Computed values

According to r2SCAN meta-GGA, the Si-Si pair (Si(C)–Si(C)) in 4H-SiC in No. 186 (4H polytype, charge state 0, at the C site with 4 Si neighbors at 1.89 Å and the C site with 4 Si neighbors at 1.88–1.90 Å) (remark: such values missed their lab check; the frozen core may make Si's shifts 10 to 20% too large) has an average initial-state Si 2p core-level shift (CLS, binding-energy scale) from pristine bulk for 2 atoms in the shell 1.5 Å from the defect center, lower in value of the shell's 2 environments of -2.70 eV, an initial-state Si 2p core-level shift (CLS, binding-energy scale) from pristine bulk for one atom in the shell 1.5 Å from the defect center, higher in value of the shell's 2 site classes of -1.14 eV, an initial-state shift in Si 2p core-electron binding energy (ΔCEBE) from its perfect-crystal value, for a single atom 2.3 Å from the defect center of -0.44 eV, a mean initial-state Si 2p binding energy shift of 2 atoms at 2.6 Å from the defect centre, relative to the pristine crystal of -0.54 eV, an initial-state shift in Si 2p core-electron binding energy (ΔCEBE) from its perfect-crystal value, for a single atom 3.2 Å from the defect center of -0.56 eV and an initial-state shift in Si 2p core-electron binding energy (ΔCEBE) from its perfect-crystal value, for a single atom 3.3 Å from the defect center of -0.54 eV.